Simulation summary

| Compound | Space group | System | Functional | Mean atomic volume [Å³/atom] |
|---|---|---|---|---|
| NiCoHf | #74 | 1 + 1 superlattice | DFT-PBE | 13.6 |
| WNbSe2Te2 | #156 | - | PBE+D3(BJ) | 22.6 |
| Ag3Li | #139 | - | DFT-PBEsol | 16.0 |
| Co6FeMn | #25 | 1 + 1 superlattice | MEAM (force field) | 11.2 |